Calculated properties

Formula  Space group  System  Functional  Remark  Result
r-BN  R3m  sheet, 2 layers  DFT-LDA  -  hole conductivity effective mass (directional harmonic mean) 1.294 m0
In3GaAl2P2As4  P1  -  DFT (PBEsol)  -  hole conductivity effective mass (directional harmonic mean) 0.130 m0; In2AlPAs2–Ga2AlPAs2 mixing energy (Cm endmembers as reference) 5.174 meV atom⁻¹
Rb2TeBrCl5  I4mm  -  DFT-LDA  -  hole conductivity effective mass (directional harmonic mean) 1.315 m0; ω_max(Γ) of the simulation cell 286.9 cm-1
ordered Sr0.6Ca0.4O  C2/m  -  DFT-LDA  -  hole conductivity effective mass (directional harmonic mean) 0.808 m0
BiSnSbTe4  R3m  -  DFT-LDA  doubtful: the gap is so narrow that the bands may be inverted  hole conductivity effective mass (directional harmonic mean) 0.074 m0
Sn2ZrS6  C2/m  -  GLLB-SC  -  hole conductivity effective mass (directional harmonic mean) 1.330 m0
Ga3AlIn2N6  P31m  -  RPBE  -  hole conductivity effective mass (directional harmonic mean) 0.409 m0
ordered As2S1.5Se1.5  Cm  sheet, 2-layer slab  PBE+D3(BJ)  doubtful  hole conductivity effective mass (directional harmonic mean) 0.409 m0
SiCO4  C2221  -  DFT (PBE)  -  hole conductivity effective mass (directional harmonic mean) 2.007 m0; G_VRH 64.46 GPa; aggregate Young's modulus Y (VRH) 138.6 GPa; Hill-averaged Poisson ratio 0.075; longitudinal sound velocity v_l (polycrystalline) 7.172 km/s
Ga2TlNaTe4  I422  -  WC  -  hole conductivity effective mass (directional harmonic mean) 0.475 m0
AuLiI4  P21/c  sheet, 2-layer slab  PBEsol+D3  -  hole conductivity effective mass (directional harmonic mean) 0.993 m0
PdAs2 (palladium diarsenide)  C2/c  -  DFT (PBE)  -  hole conductivity effective mass (directional harmonic mean) 0.198 m0
ordered Sn0.2Si0.3Ge0.5  Cm  -  rSCAN  -  hole conductivity effective mass (directional harmonic mean) 0.064 m0
Ga4Tl3RbSe4Te4  C222  -  DFT (PBEsol)  -  hole conductivity effective mass (directional harmonic mean) 0.458 m0; TlGaSeTe–RbGaSeTe mixing energy (Fmmm endmembers as reference) 1.880 meV atom⁻¹
LaB2O4Br  P-1  -  PBEsol+D3  -  hole conductivity effective mass (directional harmonic mean) 1.443 m0
Ga2InScO6  R3  -  WC  doubtful  hole conductivity effective mass (directional harmonic mean) 1.788 m0